First-principles data

r²SCAN+rVV10 run on free-standing wurtzite (P6_3mc) ZnO(10-10) slab with 6 cation layers, in-plane lattice relaxed, with areas as cut, bare (remark: not checked against measurements) finished: average Bader charge on the cations of cation plane 1, counting inwards from the surface (mean of the two sides) = 1.25 e, average Bader charge on the cations of cation plane 2, counting inwards from the surface (mean of the two sides) = 1.26 e, average Bader charge on the cations of cation plane 3, counting inwards from the surface (mean of the two sides) = 1.27 e